formula & space group & functional & states at the Fermi level [per eV per atom] \\
\hline
cubic Rh3La3Te4 & I-43d, cubic & r²SCAN & 1.41 \\
monoclinic PdZr2Sb & P2_1/m, monoclinic & r²SCAN & 0.65 \\